Simulation summary

RPBE predicts that a Si DB with three Si nearest neighbours near the interface of Si(001)/SiO2/HfO2 (0.4 Å into the Si from interface 1, the upper (001) face of Si against SiO2, total charge 0, reaction: Si-H → bare Si + H in a nearby bond) (remark: one path at one site in one model; the products have a lower arrangement; the same calculation in HSE06 missed its lab check) has a back-reaction barrier, Eb,rev of 0.53 eV and a reaction energy (negative = exothermic) of 1.76 eV.

RPBE//r2SCAN+rVV10 predicts that the etch step (*NH)(*O)SiF2 + HCl(g) → (*O)SiClF2···*NH2 (HCl adding across the Si-N back bond; once the site has reacted with 1 HF) on amorphous Si2N2O surface with 1.7 NH2/nm², 3.4 OH/nm² and 3.4 NH/nm² (1.18 nm² cell, at the silicon atom that initially has bonds of 1.58 and 1.60 Å to fluorine, 1.62 Å to oxygen and 1.68 Å to nitrogen) (remark: r2SCAN+rVV10 missed its lab check on barriers; a higher saddle may lie on the way; a lower path may exist; its edge-sharing tetrahedra may be unusually reactive; one patch of a glass that a learned potential made; one site of one small amorphous model; other bonds change too; the saddle covers only a later part of the step; the saddle covers only part of the step; the surface is metastable, as it has a lower form) has a back-reaction barrier of 0.19 eV.

r2SCAN+rVV10 predicts that the reaction Hf(NMe2)4 → Hf(NMe2)3* + NMe2* (dissociative adsorption) on bare bixbyite In2O3(111) (slab model with a 1.78 nm² lateral cell) (remark: this method missed its lab check on barriers; a higher saddle may lie on the way; charge probably enters the slab's conduction band, so it's sensitive to the k-mesh and method; the saddle covers only a later part of the step) has a reverse barrier height Eb,rev of 1.11 eV.

rev-vdW-DF2//r2SCAN+rVV10 predicts that the etch step (*Si)SiF3 + HF(g) + H2O(g) → *SiH + H2O(g) + SiF4(g) (HF breaking the last Si-Si back bond, with H2O as the proton's relay; once the site has reacted with 2 HF) on hydrogen-passivated Si0.5Ge0.5(100)-2×1 surface with a single H bonded to every dimer atom (initial-state bond distances at the Si site: 1.58, 1.59 and 1.59 Å to F, 2.33 Å to another Si, with the 2.33 Å bond breaking, surface cell of 1.22 nm²) (remark: r2SCAN+rVV10 missed its lab check on barriers; a higher saddle may lie on the way; may include the relief of strain in an etched pit; one random arrangement of the alloy; the saddle covers only a later part of the step; the saddle covers only part of the step) has a ΔE‡_rev (adsorbed products → TS) of 2.40 eV.